Simulation summary

harmonic transition-state theory on r²SCAN+rVV10//rev-vdW-DF2 run on the reaction Al(CH3)2Cl* → Al(CH3)Cl* + CH3* on Al-terminated θ-CuAl2(001) (remark: the same calculation in rev-vdW-DF2 missed its lab check on barriers) finished: lg(k_fwd/s⁻¹) at 200 °C = 8.6, lg(k_fwd/s⁻¹) at 300 °C = 9.2, lg(k_fwd/s⁻¹) at 400 °C = 9.6, log₁₀(k_−1/s⁻¹), reverse step, per site with θ = 1 for each reacting adsorbate, T = 300 °C = 9.2, log10 of the fraction of gas-phase collisions with the surface that lead to reaction at 300 °C = 0.0
LAK ΔSCF on r²SCAN geometries run on a-GaZnO (Ga:Zn = 1:5), hydroxyl's O at interstitial H (charge -1; with two electrons trapped on metals) (remark: a learned potential made the glass; without the cell's charged background, about 0.2 eV higher per unit of positive charge; some sites may ionize in a larger cell; most sites include a lasting rearrangement of the glass; most sites are probably less stable than at charge +1) finished: mean O 1s core-level binding-energy shift over 8 sites (relative to the O mean in the defect-free film) = 1.42 eV, O 1s core-level binding energy shift relative to the O average in the defect-free film (minimum over 8 sites) = 0.53 eV, maximum ΔEB(O 1s) over 8 sites, referenced to the mean for O in the defect-free film = 2.09 eV
DFT (PBEsol) run on tetragonal NaZnSb in P4/nmm, No. 129, r2SCAN lattice parameters and atomic positions (remark: it has a gap, or nearly one, in some functional, so may be no metal) finished: Fermi velocity averaged over the Fermi surface = 5.37 ×10⁵ m/s
ωB97M-V//ωB97X-D3(BJ) run on gaseous SiCl2, name: silicon dichloride (remark: not checked against measurements) finished: EA (vertical) = 0.79 eV, vertical detachment energy (VDE) of the anion = 1.29 eV
HISS run on near-interface Si vacancy in Si4O5N2/Si(001), 1.8 Å past interface 2 into silicon, position bonded to 4 Si, electron chemical potential at the Si VBM, atomic chemical potential from Si (remark: one site in one model; not checked against measurements) finished: E_form(q = +2) = 3.56 eV
DFT-LDA run on antipolar Pbca HfO2 co-doped with 12.5% Al and 6.25% Ti on the cation sublattice and charge-compensated by 3.12% vacancies on the O sublattice, no applied stress, one SQS realization with cell contents Hf26Al4Ti2O62 (remark: not checked against measurements; the polar phase is strongly distorted) finished: relative energy (polar Pca2_1 phase = 0) = 2.7 meV per formula unit
RPBE//rev-vdW-DF2 run on the reaction CH3CH(CH)OH* → CH3C(CH)OH* + H* on Rh(111) finished: transition-state energy relative to the adsorbed reactant = 0.47 eV
rev-vdW-DF2//PBE0-D3(BJ) run on gas-phase reaction SiH2(CH3)2 → Si(CH3)2 + H2 (remark: the same calculation in ωB97M-V missed its lab check on main-group barriers) finished: activation enthalpy at 298 K (one step) = 245.1 kJ mol⁻¹
a collision-limit estimate on ωB97M-V//PBE0-D3(BJ) run on the gas-phase reaction Pd(iPr-fmd)2 → Pd(iPr-fmd) + iPr-fmd, iPr-fmd: N,N'-diisopropylformamidinato (remark: not checked against measurements) finished: log10 of the upper limit to the high-pressure-limit rate constant (s⁻¹) at 200 °C = -12.7, log10 of the upper limit to the high-pressure-limit rate constant (s⁻¹) at 300 °C = -6.6, log10 of the upper limit to the high-pressure-limit rate constant (s⁻¹) at 400 °C = -2.3
scalar-relativistic r²SCAN run on an isolated pair of neutral Ti and In atoms, lowest electronic state found finished: relative energy E_rel of the second-lowest vs. the lowest electronic configuration found at 2.4 Å = 0.42 eV
HSE06 hybrid DFT run on molybdenum vacancy in an isolated 2H-phase MoS2 monolayer stretched biaxially by 2% (remark: a charge is only barely stable) finished: most positive stable charge state = 1 e, lowest stable charge state = -1 e
r²SCAN ΔSCF run on InGaZnO4 with an amorphous structure, free of defects (remark: such values missed their lab check; a learned potential made the glass) finished: change in the mean binding-energy difference O 1s less In 3d (relative to crystalline In2O3, highest of 8 quenched samples) = 0.22 eV, 1-sigma scatter of the change in the average XPS binding energy difference O 1s − In 3d (8 quenched samples) = 0.07 eV, change in the mean binding-energy difference O 1s less Zn 2p (relative to crystalline ZnO, mean over 8 quenched samples) = -0.35 eV, change in the mean binding-energy difference O 1s less Zn 2p (relative to crystalline ZnO, lowest of 8 quenched samples) = -0.53 eV, change in the mean binding-energy difference O 1s less Zn 2p (relative to crystalline ZnO, highest of 8 quenched samples) = -0.26 eV, 1-sigma scatter of the change in the average XPS binding energy difference O 1s − Zn 2p (8 quenched samples) = 0.1 eV
ωB97X-D3(BJ) run on intermediate of the gas-phase reaction Al(CH3CH(CH3)O)(CH3)2 + cyclo[OSiH2OSiH2OSiH2OSiH2] → Al(OSiH2OSiH2OSiH2OSiH2OCH(CH3)2)(CH3)2, singlet, with both the old and the new bonds; second reactant: a molecular model of a siloxane ring of four Si; surface modeled: silica finished: aluminum–oxygen distance for the bond that the reaction cleaves = 1.81 angstrom, Al–O Mayer BO (bond cleaved in the reaction) = 0.67, silicon–oxygen distance for the bond that the reaction cleaves = 1.76 angstrom, Si–O Mayer BO (bond cleaved in the reaction) = 0.78, d(Al–O) for the bond formed by the reaction = 1.89 angstrom, Mayer bond order of the new Al–O bond made by the reaction = 0.55
harmonic transition-state theory on optB88-vdW//rev-vdW-DF2 run on surface reaction SiCH3* + H* → CH4* + Si* on the Ru(0001) surface (remark: the same calculation in rev-vdW-DF2 missed its lab check on barriers; only an estimate, as no saddle converged) finished: log10 k_fwd (s⁻¹ per site, unit coverages) at 200 °C = -10.1, log10 k_fwd (s⁻¹ per site, unit coverages) at 300 °C = -6.0, log10 k_fwd (s⁻¹ per site, unit coverages) at 400 °C = -3.1, log₁₀(k_−1/s⁻¹), reverse step, per site with θ = 1 for each reacting adsorbate, T = 300 °C = -1.3
RPBE//r²SCAN+rVV10 run on initially bare bixbyite In2O3(111), after replacing 5.1 O per nm² by S, 1.78 nm² supercell finished: shift of the vacuum level from the unmodified surface, relative to the potential deep in the slab = 0.78 eV
r²SCAN+rVV10 run on polar o-ZrO2 co-doped on the cation sublattice with Y (12.5%) and W (6.25%), no applied stress, one SQS realization with cell contents Zr26Y4W2O64 finished: mean qB(Y) = 2.25 e, mean qB(Zr) = 2.69 e, mean qB(W) = 3.12 e, mean qB(O) = -1.33 e
HISS run on monoclinic HfO2, Sc-for-Hf substitution, net magnetization 1 μB (q = 0), 0 μB (q = -1) (remark: the same atoms are lower as another defect; from an extrapolated curve; such values missed their lab check) finished: Franck–Condon relaxation energy in charge state 0 after a vertical transition from charge state -1 = 1.36 eV, Huang–Rhys factor in charge state 0, starting from the geometry of charge state -1 = 39
rev-vdW-DF2//r²SCAN+rVV10 run on bare Mo(110), reaction InMe3 → InMe2* + Me* (InMe3 = trimethylindium) at a full inhibitor layer of butanethiol (bound by BuSH → C4H9S* + ½ H2; 5.9 per nm²), 1.54 nm² cell (remark: not checked against measurements; the inhibitors move aside, over an unknown barrier) finished: ΔE, separated reactants → adsorbed products = 1.46 eV
HSE06 ΔSCF on r²SCAN geometries run on alpha-quartz SiO2 in P3221, No. 154, complex formed by a C-for-O substitution and a N-for-O substitution, charge +1, atom: N with 1 C at 1.33 Å and 2 Si at 1.84 to 1.89 Å, part of the defect (remark: such values missed their lab check) finished: N 1s core-level binding energy shift relative to substitutional N on the O site in charge state -1 = 7.14 eV
scalar-relativistic LDA run on isolated He⁰–Li⁰ atom pair, lowest state found, referenced to the free atoms (remark: not checked against measurements) finished: interaction energy at a separation of 0.6 Å = 22.06 eV, interaction energy at a separation of 0.7 Å = 13.57 eV, interaction energy at a separation of 0.8 Å = 8.356 eV, interaction energy at a separation of 0.9 Å = 5.152 eV, interaction energy at a separation of 1 Å = 3.194 eV, interaction energy at a separation of 1.1 Å = 2.003 eV
r²SCAN + a Boltzmann size-effect model run on hexagonal LiC6 in P6/mmm, No. 191, (10-11)-oriented single crystal, current direction [-12-10], completely diffuse boundary scattering at the surfaces (remark: not checked against measurements; its bulk resistivity comes from a calculation that missed its lab check) finished: resistivity of a 5 nm wide square wire at 295 K = 16.5 uOhm cm, resistivity of a 10 nm wide square wire at 295 K = 9.51 uOhm cm, resistivity of a 20 nm wide square wire at 295 K = 5.93 uOhm cm
PBE0-D3(BJ)//ωB97X-D3(BJ) run on product complex (PC) for HfF4 + HI → HfF3I + HF (protolysis, gas phase), 2S+1 = 1 (remark: not checked against measurements) finished: relative enthalpy at 298 K (vs. separated reactants) = -3.2 kJ mol⁻¹
r²SCAN+rVV10 run on individual Cr atom on a substrate-free, vacancy-free h-BN single layer, transition-state structure for through-plane migration across the sheet finished: structural deformation energy of the sheet = 12.14 eV
BEEF-vdW on rev-vdW-DF2 geometries run on bare Cu(100), ordered monolayer of the carboxylic acid C9H18O2 (R-COOH → RCOO* + ½ H2, R = octyl), 5.26 molecules per nm², 2 per cell (remark: this kind of calculation missed its lab check; such changes were mostly too negative) finished: WF shift vs. uncoated substrate = -0.63 eV
HSE06 hybrid DFT run on wurtzite AlN in P63mc, Si on N's site, charge +2, spin 3/2, about C3v symmetry, nucleus: Al with 3 N at 1.84 Å and 1 Si at 2.39 Å, 2.39 Å from the atom with the most spin, mean of 3 alike (remark: the isotropic part lacks core polarization) finished: smallest-magnitude principal value of the ²⁷Al hyperfine tensor = 7.90 MHz, intermediate-magnitude principal value of the ²⁷Al hyperfine tensor = 8.05 MHz, largest-magnitude principal value of the ²⁷Al hyperfine tensor = 28.3 MHz
PW6B95-D3(BJ)//ωB97X-D3(BJ) run on AlH(CH3)2 + SiH2 → Al(SiH3)(CH3)2 (insertion, gas phase) finished: molar reaction enthalpy ΔrH at T = 298 K = -235.8 kJ mol⁻¹
DFT (PBEsol) run on beta-Si3N4, Au interstitial, most stable configuration on the diffusion path (remark: not checked against measurements) finished: relaxation volume for q = +1, EF at the VBM = 4.4 Å3, relaxation volume for q = +1, EF at the CBM = 6.5 Å3
r²SCAN+rVV10 run on free-standing (111) slab of monoclinic (P21/c) ZrO2 with 3 cation layers, bare slab, in-plane cell relaxed, areas from the unrelaxed cell (remark: this method missed its lab check) finished: (d_1,2 − d_bulk)/d_bulk for cation planes numbered from the surface (mean over both sides of the slab) = 1.7 %
r²SCAN-D4//ωB97X-D3(BJ) run on gas-phase dissociation Si(OH)2(OMe)2 → Si(OH)(OMe)2 + OH (remark: not checked against measurements) finished: bond dissociation energy at 0 K = 5.62 eV
PBE0-D3(BJ) run on gaseous PCl2(SMe) finished: μ = 1.81 D, energy of the highest occupied molecular orbital = -7.64 eV, calculated HOMO–LUMO gap = 6.14 eV, ZPE = 113.0 kJ mol⁻¹, S⦵(298 K) = 362 J/(mol K), strongest IR band position (harmonic) = 481 cm⁻¹
HSE06+rVV10 on r²SCAN+rVV10 geometries run on individual Cr atom on a free-standing 1H-MoS2 membrane with a defect cut from its upper face by removing one Mo and three S atoms bonded to it (remark: not checked against measurements; leaving the opening costs more) finished: ΔE‡ for downward passage through the sheet, relative to the landing site on the upper face = 0.26 eV, Ea for penetration of the sheet from below, from the landing site = 0.07 eV
r²SCAN+rVV10 run on non-polar orthorhombic (Pbcn) HfO2 with Y on 3.12% of the cation sites and Ta on 3.12% of the cation sites, stress-free, one quasi-random Hf30YTaO64 cell (remark: not checked against measurements) finished: shortest lattice parameter of the pseudocubic cell = 4.909 angstrom, middle pseudocubic lattice parameter = 5.208 angstrom, length of the longest pseudocubic cell edge = 5.715 angstrom